DFT results

3R-MoS2 [R3m], uniaxial strain ∥ [0001]: +2% by HSE06@PBE => calculated band gap 1.35 eV
PdSeO4 [C2/c], +1.2% shear strain between [100] and [010] by PBE0@PBE => calculated band gap 3.90 eV
MgHgZnS3 [P3m1], -2.4% biaxial strain in the (0001) plane, other dimensions held by PBE => calculated band gap 1.05 eV
Si [C2/m] by GW (G₀W₀@PBE) => calculated band gap 0.75 eV [observed: Si (crystalline, Fd-3m): band gap 1.1 eV]
ordered Sc0.5Ga0.5N [P3m1], +1% (11-20) biaxial strain by BLYP => calculated band gap 1.89 eV
Ni4Pd3Si [Pm], non-spin-polarized by LDA => calculated band gap 0.00 eV
Mo6Ta [Fmmm], uniaxial strain ∥ [010]: +1% by PBE => calculated band gap 0.00 eV
4H-CSi, (0001) in-plane biaxial strain of -2.4%, no out-of-plane cell relaxation by PBE => calculated band gap 2.05 eV [observed: unstrained CSi (4H, P63mc): band gap 3.3 eV (indirect)]
Bi3Ca2Mg4P [P3m1] by TASK => calculated band gap 1.67 eV
ordered CuScS1.5Se0.5 [C2], uniaxial strain ∥ [100]: -2% by LDA => calculated band gap 1.09 eV
PtSe2TaTe2 [Pm] by LDA => calculated band gap 0.00 eV
Mg4SeTe3 [Pmm2] by r2SCAN+D3(BJ) => calculated band gap 2.65 eV
Ba2LaO6Ta [Pmm2], external pressure of 4 GPa by PBEsol => calculated band gap 2.52 eV
GeNi3Pd3Si2 [P-6], -3% (0001) biaxial strain by PBEsol => calculated band gap 0.00 eV
Cu3Au-type Ir3Ta, (001) in-plane biaxial strain of +2.25%, no out-of-plane cell relaxation by PBEsol => calculated band gap 0.00 eV
Se2Si [P3121], +1% (0001) biaxial strain by RPBE => calculated band gap 1.75 eV [observed: unstrained Se2Si (phase not stated): band gap 2.4 eV]